Calculated properties

| formula | space group | method | result |
|---|---|---|---|
| SrCaRh2N2 | P-4m2 | r2SCAN | reflectivity at 450 nm 45 %; reflectivity at 550 nm 40 %; reflectivity at 633 nm 49 %; reflectivity at 650 nm 50 % |
| CsZnF3 | P63/mmc | r²SCAN shifted to the HSE06 gap | n(0) 1.49; high-frequency dielectric constant 2.23; RI at 589 nm 1.50; long-wavelength birefringence 0.014; Δn at 589 nm 0.015; Abbe's number 88 |
| Rb3Ag2NpBr9 | P-3m1 | r²SCAN+rVV10 | atomic volume 34.3 Å³/atom |
| La2 O7 Sb2 | P1 | HSE06 | calculated smallest valence-to-conduction band separation at the same k-point 3.76 eV; bandgap calculated with spin–orbit coupling (SOC) 3.03 eV; calculated spin-orbit-corrected direct band-gap energy 3.76 eV |